DFT results

| Formula | Functional | Interfacial energy per unit area (γ_int) [J m⁻²] |
|---|---|---|
| NbB2/InP(110) Schottky contact | DFT (r2SCAN) | 1.18 |
| Hf/Ge(110) Schottky contact | DFT (r2SCAN) | -0.953 |